arsenopyrite-type RuSbS, v_Ru defect
functional: HSE
remark: further charges may be stable
(0/-) thermodynamic transition level above the valence band edge: 0.76 eV
(0/-) thermodynamic transition level below the conduction band edge: 0.78 eV
(-/2-) thermodynamic transition level above the valence band edge: 0.92 eV
(-/2-) thermodynamic transition level below the conduction band edge: 0.62 eV
(2-/3-) thermodynamic transition level above the valence band edge: 1.30 eV
(2-/3-) thermodynamic transition level below the conduction band edge: 0.24 eV

BaNO3Cl (space group Pnma), Y_Ba defect
functional: r2SCAN with HSE06 band edges
remark: further charges may be stable
(+/-) thermodynamic transition level above the valence band edge: 3.61 eV
(+/-) thermodynamic transition level below the conduction band edge: 1.29 eV

Ga2Ag2SeS3 (space group C2), N_S defect, site 2b, x/a = 0, y/b = 0.27, z/c = 0.5
functional: DD-RSH-CAM
(0/-) thermodynamic transition level above the valence band edge: 0.77 eV
(0/-) thermodynamic transition level below the conduction band edge: 1.77 eV

NbGaBa2O6 (space group Fm-3m), v_O defect
functional: DD-RSH-CAM
(-/2-) thermodynamic transition level above the valence band edge: 4.99 eV
(-/2-) thermodynamic transition level below the conduction band edge: 0.84 eV

orthorhombic SiSe2, F_Se defect
functional: r2SCAN+rVV10 with HSE06 band edges
(+/0) thermodynamic transition level above the valence band edge: 1.14 eV
(+/0) thermodynamic transition level below the conduction band edge: 1.48 eV
(0/-) thermodynamic transition level above the valence band edge: 1.81 eV
(0/-) thermodynamic transition level below the conduction band edge: 0.81 eV

Bi4Mg5Ba (space group P-3m1), H_i defect
functional: r2SCAN+rVV10 with HSE06 band edges
(+/-) thermodynamic transition level above the valence band edge: 0.39 eV
(+/-) thermodynamic transition level below the conduction band edge: 0.20 eV

Zn3BeO4 (space group Pmn21), Cl on O's site, site 4b at 0.22 0.68 0.6
functional: HSE
(+/0) thermodynamic transition level above the valence band edge: 3.43 eV
(+/0) thermodynamic transition level below the conduction band edge: 0.06 eV

SrGaAlS4 (space group P4/nbm), Fe on Ga's site
functional: r2SCAN with HSE06 band edges
(+/0) thermodynamic transition level above the valence band edge: 0.44 eV
(+/0) thermodynamic transition level below the conduction band edge: 3.31 eV
(0/-) thermodynamic transition level above the valence band edge: 2.45 eV
(0/-) thermodynamic transition level below the conduction band edge: 1.29 eV

ZnSe, Al_Zn-v_Se
functional: r²SCAN
remark: the host may rearrange around Al_Zn–v_Se(-1)
(+/-) thermodynamic transition level above the valence band edge: 1.54 eV

HfOS (space group P2_13), v_S defect
functional: r2SCAN with HSE06 band edges
remark: further charges may be stable
(2+/+) thermodynamic transition level above the valence band edge: 2.27 eV
(2+/+) thermodynamic transition level below the conduction band edge: 1.74 eV
(+/0) thermodynamic transition level above the valence band edge: 2.68 eV
(+/0) thermodynamic transition level below the conduction band edge: 1.33 eV

ZnO, Cu_Zn-Li_i
functional: r²SCAN
(+/0) thermodynamic transition level above the valence band edge: 0.61 eV

Cd5OS4 (space group I-4m2), In_Cd defect, Wyck. 4e, frac. coords [0, 0, 0.22]
functional: HSE
(+/0) thermodynamic transition level above the valence band edge: 1.72 eV
(+/0) thermodynamic transition level below the conduction band edge: 0.02 eV